Task: estimate the r2SCAN meta-GGA result for an O atom (bonded to 4 In; 2.84 Å from the defect) at interstitial H (charge +1; as a hydroxyl; nearest metals Zn at 2.4 Å, Ga at 2.5 Å, In at 2.6 Å, In at 2.8 Å and In at 2.9 Å) in a-InGaZnO (In:Ga:Zn = 4:1:1) (remark: not checked against measurements; a learned potential made the glass; without the cell's charged background, about 0.2 eV higher per unit of positive charge; with the core hole its sign may differ).
Answer: O 1s BE shift (initial state only) vs. mean O BE of the defect-free film 0.54 eV and initial-state contribution to the O 1s binding energy shift, referenced to the same atom with no defect present 0.12 eV

Q: What does r2SCAN meta-GGA give for an O atom (bonded to 3 In and 1 Ga; 2.61 Å from the defect) at an O vacancy holding one H (charge -1; as H on metal; the missing O was bonded to 2 Ga; nearest metals Ga at 1.4 Å, Ga at 1.7 Å, Ga at 2.6 Å, In at 2.9 Å and In at 3.5 Å) in indium gallium oxide (amorphous, 1 In per 2 Ga) (remark: not checked against measurements; a learned potential made the glass; metals trap two of the electrons, and in HSE06 such forms are almost never as stable as charge +1; without the cell's charged background, about 0.2 eV higher per unit of positive charge; with the core hole its sign may differ)?
A: The O 1s BE shift (initial state only) vs. mean O BE of the defect-free film is 0.35 eV and the initial-state contribution to the O 1s binding energy shift, referenced to the same atom with no defect present is -0.23 eV.

Task: estimate the r2SCAN meta-GGA result for an O atom (bonded to 1 In and 3 Zn; 2.90 Å from the defect) at an O vacancy (charge +2; the missing O was bonded to 1 In and 3 Zn; nearest metals Zn at 2.4 Å, In at 2.4 Å, Zn at 2.5 Å, Zn at 2.7 Å and Zn at 2.9 Å) in amorphous In-Zn oxide (In:Zn = 1:3) (remark: not checked against measurements; a learned potential made the glass; without the cell's charged background, about 0.2 eV higher per unit of positive charge; with the core hole its sign may differ).
Answer: O 1s BE shift (initial state only) vs. mean O BE of the defect-free film 0.31 eV and initial-state contribution to the O 1s binding energy shift, referenced to the same atom with no defect present 0.56 eV

Task: estimate the r2SCAN meta-GGA result for an O atom (bonded to 2 Ga and 1 Zn; 1.84 Å from the defect) at interstitial H (charge -1; as a hydroxyl; nearest metals Zn at 2.3 Å, Ga at 2.5 Å, In at 2.7 Å, In at 3.0 Å and Ga at 3.1 Å) in a-InGaZnO (In:Ga:Zn = 2:3:1) (remark: not checked against measurements; a learned potential made the glass; it may ionize in a larger cell; metals trap two of the electrons, and in HSE06 such forms are almost never as stable as charge +1; includes a lasting rearrangement of the glass; without the cell's charged background, about 0.2 eV higher per unit of positive charge; with the core hole its sign may differ).
Answer: O 1s BE shift (initial state only) vs. mean O BE of the defect-free film 0.16 eV and initial-state contribution to the O 1s binding energy shift, referenced to the same atom with no defect present -0.02 eV

Q: What does r2SCAN meta-GGA give for an O atom (bonded to 1 Ga and 2 Zn; 2.90 Å from the defect) at an O vacancy (charge 0; the missing O was bonded to 2 Ga and 1 Zn; nearest metals Ga at 1.3 Å, Ga at 1.5 Å, Zn at 2.6 Å, Zn at 3.1 Å and Zn at 3.1 Å) in gallium zinc oxide (amorphous, 1 Ga per 5 Zn) (remark: not checked against measurements; a learned potential made the glass; with the core hole its sign may differ)?
A: The O 1s BE shift (initial state only) vs. mean O BE of the defect-free film is -0.33 eV and the initial-state contribution to the O 1s binding energy shift, referenced to the same atom with no defect present is -0.22 eV.

Task: estimate the r2SCAN meta-GGA result for an O atom (bonded to 1 In, 1 Ga and 1 Zn; 2.65 Å from the defect) at an O vacancy holding two H (charge 0; as two H on metals; the missing O was bonded to 1 In, 1 Ga and 1 Zn; nearest metals Zn at 2.1 Å, Ga at 2.2 Å, In at 2.6 Å, Ga at 2.8 Å and Zn at 3.1 Å) in amorphous In-Ga-Zn oxide (In:Ga:Zn = 1:4:1) (remark: not checked against measurements; a learned potential made the glass; with the core hole its sign may differ).
Answer: O 1s BE shift (initial state only) vs. mean O BE of the defect-free film -0.39 eV and initial-state contribution to the O 1s binding energy shift, referenced to the same atom with no defect present -0.11 eV

Q: What does r2SCAN meta-GGA give for an O atom (bonded to 2 In and 2 Ga; 3.86 Å from the defect) at interstitial H (charge +1; as a hydroxyl; nearest metals Ga at 2.4 Å, Zn at 2.4 Å, Ga at 2.9 Å, Zn at 3.0 Å and In at 3.3 Å) in a-InGaZnO (In:Ga:Zn = 2:1:2) (remark: not checked against measurements; a learned potential made the glass; without the cell's charged background, about 0.2 eV higher per unit of positive charge; with the core hole its sign may differ)?
A: The O 1s BE shift (initial state only) vs. mean O BE of the defect-free film is 0.71 eV and the initial-state contribution to the O 1s binding energy shift, referenced to the same atom with no defect present is -0.08 eV.

Task: estimate the r2SCAN meta-GGA result for an O atom (bonded to 1 In, 1 Ga and 1 Zn; 3.98 Å from the defect) at an O vacancy holding one H (charge -1; as H on metal; the missing O was bonded to 1 In and 2 Zn; nearest metals Zn at 1.2 Å, In at 1.8 Å, Zn at 2.0 Å, Zn at 3.2 Å and Zn at 3.3 Å) in a-InGaZnO (In:Ga:Zn = 2:1:3) (remark: not checked against measurements; a learned potential made the glass; it may ionize in a larger cell; metals trap two of the electrons, and in HSE06 such forms are almost never as stable as charge +1; without the cell's charged background, about 0.2 eV higher per unit of positive charge; with the core hole its sign may differ).
Answer: O 1s BE shift (initial state only) vs. mean O BE of the defect-free film -0.03 eV and initial-state contribution to the O 1s binding energy shift, referenced to the same atom with no defect present 0.01 eV

Q: What does r2SCAN meta-GGA give for an O atom (bonded to 1 In and 4 Zn; 3.49 Å from the defect) at interstitial H (charge +1; as a hydroxyl; nearest metals Zn at 2.2 Å, Zn at 2.3 Å, Zn at 2.5 Å, Zn at 2.8 Å and Zn at 2.9 Å) in indium zinc oxide (amorphous, 1 In per 5 Zn) (remark: not checked against measurements; a learned potential made the glass; without the cell's charged background, about 0.2 eV higher per unit of positive charge; with the core hole its sign may differ)?
A: The O 1s BE shift (initial state only) vs. mean O BE of the defect-free film is 0.73 eV and the initial-state contribution to the O 1s binding energy shift, referenced to the same atom with no defect present is 0.41 eV.

Task: estimate the r2SCAN meta-GGA result for an O atom (bonded to 1 In, 1 Ga and 2 Zn; 3.32 Å from the defect) at an O vacancy holding two H (charge +2; as one H on metal and a hydroxyl; the missing O was bonded to 2 In, 1 Ga and 1 Zn; nearest metals Zn at 1.8 Å, Ga at 1.9 Å, In at 2.8 Å, In at 2.8 Å and In at 3.2 Å) in a-InGaZnO (In:Ga:Zn = 3:2:1) (remark: not checked against measurements; a learned potential made the glass; without the cell's charged background, about 0.2 eV higher per unit of positive charge; with the core hole its sign may differ).
Answer: O 1s BE shift (initial state only) vs. mean O BE of the defect-free film 0.73 eV and initial-state contribution to the O 1s binding energy shift, referenced to the same atom with no defect present 0.21 eV

Task: estimate the r2SCAN meta-GGA result for an O atom (neighbours Ga at 1.88 Å (which has 5 O), Zn at 1.97 Å (4 O), Zn at 1.98 Å (3 O), Zn at 1.98 Å (3 O); 2.61 Å from the defect) at an O vacancy (charge 0; the missing O was bonded to 1 Ga and 2 Zn; nearest metals Ga at 1.5 Å, Zn at 1.5 Å, Zn at 2.1 Å, Ga at 3.2 Å and Zn at 3.4 Å) in gallium zinc oxide (amorphous, 1 Ga per 2 Zn) (remark: not checked against measurements; a learned potential made the glass; with the core hole its sign may differ).
Answer: O 1s BE shift (initial state only) vs. mean O BE of the defect-free film 0.06 eV and initial-state contribution to the O 1s binding energy shift, referenced to the same atom with no defect present 0.37 eV

Q: What does r2SCAN meta-GGA give for an O atom (bonded to 4 In; 3.09 Å from the defect) at an O vacancy holding two H (charge +2; as one H on metal and a hydroxyl; the missing O was bonded to 4 In; nearest metals In at 2.1 Å, In at 2.3 Å, In at 2.3 Å, In at 2.7 Å and Zn at 3.7 Å) in amorphous In-Zn oxide (In:Zn = 2:1) (remark: not checked against measurements; a learned potential made the glass; without the cell's charged background, about 0.2 eV higher per unit of positive charge; with the core hole its sign may differ)?
A: The O 1s BE shift (initial state only) vs. mean O BE of the defect-free film is 0.44 eV and the initial-state contribution to the O 1s binding energy shift, referenced to the same atom with no defect present is 0.03 eV.